DFT results

With r2SCAN, we obtain for the H_{i}–O_{i} complex in monoclinic HfO2 (spin magnetic moments of 0 and 1 μB in charge states +1 and 0, respectively, metastable in charge state 0) (remark: one charge is never the lowest (negative U); this method missed its lab check) a donor level (0/+) above Ev of 1.58 eV and a donor level (0/+) below Ec of 3.01 eV.